* molybdenum ditelluride, freestanding sheet: revPBE density of states N(E) averaged over approximately E_F ± 0.4 eV 0.292 states/eV per atom
* Si2CGe [Pm], neutral C vacancy (site 1 of 3), 24-atom cell, from the pure elements: PBEsol (remark: doubtful) defect formation energy 0.66 eV
* Al3As2P [Imm2]: PET-OMat-S (machine-learned potential) highest Gamma-point phonon wavenumber of the calculated cell 409.3 1/cm
* B2 cesium chloride(110) surface, 17.3-Å-thick slab: WC (remark: doubtful: it includes the strain energy of another functional's geometry) surface energy per unit area 0.16 J m-2
* iron(001) surface [Fm-3m], 18.7-Å-thick slab: PBEsol (remark: doubtful) average nearest-neighbor distance 2.365 Å, geometric slab thickness excluding atomic radii 16.86 Å, minimum interatomic distance 2.326 Å
* MoSi₂C₃(010) surface [Imm2], 14.5-Å-thick slab: PBE average nearest-neighbor distance 1.871 Å, geometric slab thickness excluding atomic radii 12.96 Å, minimum interatomic distance 1.772 Å
* HfSnO4 [Cmmm], N substituting for O (next to 2 Hf and 1 Sn), 1 in 16: PBE ΔE_sub 5.07 eV
* CoNiAl₂ [Pmma]: WC calculated energy gap 0.00 eV
* Fe₂Ni₃ [Immm]: PET-OMat-S (machine-learned potential) enthalpy of formation -0.06 eV/atom
* BiSbTe2Se [R3m]: HSE06@PBE calculated minimum direct band gap 0.470 eV
* Ta2As3P [Cm], (010) surface, 6.7 Å film: PBEsol surface energy per unit area 1.92 J m-2
* 1T-titanium disulfide: optB88-vdW density of states N(E) averaged over approximately E_F ± 0.4 eV 0.202 states/eV per atom